Computed values

wurtzite-structure AlN containing 8.33 at.% magnesium and 8.33 at.% titanium relative to total cations, (0001) film, ε_xx = ε_yy = -3%, single SQS cell (Al₄₀Mg₄Ti₄N₄₈) / DFT-LDA (remark: not checked against measurements) / unit-cell parameter a 3.037 Å / lattice parameter c 5.052 Å
α-cristobalite SiO₂(101) surface with 4.9 single silanols/nm², etch step (*NH)(*O)2SiF + HF(g) + H2O(g) → (*NH)(*O)SiF2 + *OH + H2O(g) (HF breaking the Si-O back bond, with H2O as the proton's relay; NH in place of one of the site's O neighbours), periodic slab with a lateral area of 1.63 nm² / RPBE//r2SCAN+rVV10 (remark: r2SCAN+rVV10 missed its lab check on barriers; a better way to the gas may need less) / overall reaction barrier, taken as the greatest climb from any state to a later one on the energy profile including desorption 1.60 eV
GeH4 adsorbed on bare Ru(0001), coverage 0.99 per nm², reacted: split into GeH (on Ru) and 3 × H (on Ru), 3 Ge-H bonds opened / r2SCAN+rVV10 / minimum Ge-Ru distance between adsorbate Ge and surface Ru 2.43 Å / minimum H-Ru distance between adsorbate H and surface Ru 1.80 Å
gas-phase oxygen transfer Pt(CH3)2(cod) + N2O → PtO(CH3)2(cod) + N2, cod: 1,5-cyclooctadiene / ωB97X-D3(BJ) (remark: a species has a lower, rearranged form) / d(Pt–O) of the new bond in the first product 1.81 Å / Mayer bond order (MBO) of the newly formed Pt–O bond in the first product 1.46 / Hirshfeld charge of Pt in the first product 0.56 e